r²SCAN+rVV10 gives the reaction O-H* + O-As(NMe2)2* → (O)2As(NMe2)* + HNMe2 (later ligand exchange; following O-H* + As(NMe2)3 → O-As(NMe2)2* + HNMe2; the grafted As is bonded to one O of the surface) on a-SiO₂ at a surface coverage of 4.1 OH/nm² (1.45 nm² surface cell) (remark: not checked against measurements; one patch of a glass that a learned potential made) a reaction energy (to the separated products) of 0.61 eV, a reaction energy (to the adsorbed products, before desorption) of 0.28 eV and a desorption energy of the gaseous product of 0.32 eV.
PW6B95-D3(BJ)//ωB97X-D3(BJ) gives the O-transfer channel of the gas-phase RhH(PF₃)₃ + N₂O reaction leading to RhH(O)(PF₃)₃ + N₂ (remark: the same calculation in ωB97M-V missed its lab check on activation energies; a far lower saddle may exist) an activation enthalpy at 298 K (from separated reactants, singlet path) of 177.8 kJ/mol.
DFT-HSE06 predicts that a S–Pt defect pair (SSi–PtSi) in diamond cubic Si (charge -1, spin 1/2, about Cs symmetry, nucleus: Si with 1 S at 2.20 Å and 3 Si at 2.32 to 2.39 Å, 3.73 Å from the atom with the most spin, mean of 2 alike) (remark: this charge is never the stable one; the isotropic part lacks core polarization) has an isotropic ²⁹Si hyperfine coupling a of -12.4 MHz and an axial ²⁹Si hyperfine coupling b (A∥ = a + 2b) of -1.21 MHz.
r²SCAN-D4//rev-vdW-DF2 predicts that solid Fe(C8H7)(C5H5) (C8H7 has SMILES CC#Cc1ccc[cH-]1) (molecular crystal, space group P-1, 4 formula units per primitive cell) (remark: the same calculation in rev-vdW-DF2 missed its lab check on differences between like compounds; melting and decomposition are ignored; this method overstates metal-organics' vapor pressures, on average over tenfold) has a log10 of the vapor pressure in Pa (25 °C) of 0.8, a log10 of the vapor pressure in Pa (75 °C) of 3.0, a log10 of the vapor pressure in Pa (125 °C) of 4.6 and a sublimation temperature at a vapor pressure of 1 Torr of 327 K.
PBEsol on HSE06 geometries predicts that N on O's site next to Si on Hf's site in HfSiO4 (I41/amd) (charge 0, spin 1/2, about Cs symmetry, nucleus: Si with 5 O at 1.80 to 2.00 Å, 1 N at 1.93 Å and 1 Si at 2.61 Å, part of the defect, 1.93 Å from the atom with the most spin) has a net spin on the atom (in its Voronoi cell) of -0.011 electrons.
r²SCAN+rVV10 predicts that the band of the O-H stretch of weakly hydrogen-bonded OH bonded to Ga (one mode per cell) at the reacting site before the step O-H* + O-ZnEt* → (O)2Zn* + C2H6 (earlier: ZnEt2 binds at O-H and loses Et as C2H6) on OH-terminated amorphous InGaZnO₄ (6.9 OH nm⁻²) (1.2 nm² supercell) (remark: such values missed their lab check in r2SCAN+rVV10; one small patch, and a learned potential made the glass; rough for a hydrogen-bonded group) has an anharmonic wavenumber (Morse estimate) of 3495 cm-1.
transition-state theory with Eckart tunneling on r²SCAN-D4//ωB97X-D3(BJ) gives the gas-phase protolysis Sn(CH3)2Cl2 + HCl → Sn(CH3)Cl3 + CH4 (remark: the same calculation in ωB97M-V missed its lab check on rates) a log10 of the rate constant in cm³ molecule⁻¹ s⁻¹ (100 °C, high-pressure limit) of -26.5, a log10 of the rate constant in cm³ molecule⁻¹ s⁻¹ (200 °C, high-pressure limit) of -23.7, a log10 of the rate constant in cm³ molecule⁻¹ s⁻¹ (300 °C, high-pressure limit) of -21.9 and a log10 of the rate constant in cm³ molecule⁻¹ s⁻¹ (400 °C, high-pressure limit) of -20.5.
DFT-HSE06 gives a H–W defect pair (Hᵢ–W_Hf) in m-HfO₂ (total magnetic moment 0 μB for q = +3 and 1 μB for q = +2) (remark: the pair isn't bound at some charges; the host also self-traps holes; such energies were too low in their lab check) a vertical emission energy if radiative (hole capture at charge +2) of 1.72 eV and a vertical photoionization energy (hole release from charge +3) of 3.56 eV.
PBEsol on r²SCAN geometries predicts that Be interstitial in a-TaB₂ (initially placed in the largest voids and relaxed, averaged over sites) (remark: the same calculation in r2SCAN missed its lab check; a learned potential made the glass; some hops don't start from their lowest state; other atoms move most in some hops; single hops understate the barrier to diffusion) has a barrier of the easiest single hop of 1.42 eV and a solution energy at the easiest hop's saddle (against bulk Be) of 1.13 eV.
TASK predicts that near-interface N_O in an a-SiO₂/a-InGaZnO₄ stack (a-InGaZnO₄ side of interface 1, d = 3.0 Å) (remark: one site in one model; one charge is only metastable; includes a wider rearrangement of the stack; an unsure charge correction; its depth differs with its charge; the same calculation in HSE06 missed its lab check) has a transition level above valence band of amorphous InGaZnO4 (+6/+5) of -2.08 eV.
r²SCAN on HSE06 geometries gives a Zn–Mg defect pair (ZnGa–MgGa) in wurtzite GaN (charge 0, spin 1, about Cs symmetry, nucleus: Ga with 4 N at 1.94 to 1.95 Å, 4.91 Å from the atom with the most spin, mean of 2 alike) (remark: probably depends on the cell's size) a net spin on the atom (in its Voronoi cell) of 0.001 electrons.
ωB97X-D3(BJ) predicts that the product complex of the gas-phase silylation Co(tmeda)Cl2 + SiH2Cl2 → Co(SiHCl2)(tmeda)Cl + HCl (quartet; tmeda: tetramethylethylenediamine) has an entropy at 298 K and 1 bar relative to the separated reactants of -158.9 J/(mol K), a total Hirshfeld charge on the first reactant's atoms of 0.20 e and a net spin population on the first reactant's atoms of 2.88.
HSE06 on r²SCAN+rVV10 geometries predicts that manganese-doped wurtzite ZnO (25% of cation sites) (zero pressure, single Zn₃₆Mn₁₂O₄₈ SQS realization, lowest switching path found with all atoms free to move independently, 48 f.u.) (remark: an electronic state is unsure; a structure has almost no gap, so the k-mesh may be too coarse) has a calculated band gap (at the transition state) of 1.13 eV.
r²SCAN+rVV10 predicts that ZrO₂ in the tetragonal P42/nmc phase with 3.12% germanium and 3.12% tin substitution on the cation sublattice (no applied stress, one SQS realization with cell contents Zr₃₀GeSnO₆₄) has an effective coordination number of Ge of 4.0, a mean bond length of Ge of 1.793 Å, an effective coordination number of Zr of 6.6, a mean bond length of Zr of 2.148 Å, an effective coordination number of Sn of 5.7 and a mean bond length of Sn of 2.068 Å.
DFT-r2SCAN gives F trapped at a vacancy of Nb in Nb2N (P-31m) (F next to 3 Nb and 3 N) a vibrational energy ħω of F in the fixed host (lowest of three modes) of 32 meV, a vibrational energy ħω of F in the fixed host (middle of three modes) of 36 meV and a vibrational energy ħω of F in the fixed host (highest of three modes) of 56 meV.
rev-vdW-DF2 predicts that the reaction Cu(P(CH3)3)(acac)(g) + [AlI3]2(g) + 2 H2(g) → CuAl(s) + Al(acac)I2(g) + P(CH3)3(g) + 4 HI(g) (acac: acetylacetonate) (remark: this method missed its lab check, putting depositions too far uphill) has an electronic reaction energy of 1.75 eV, a reaction free energy with each gas at 1 bar (200 °C) of 0.26 eV, a reaction free energy with each gas at 1 bar (300 °C) of -0.01 eV and a reaction free energy with each gas at 1 bar (400 °C) of -0.27 eV.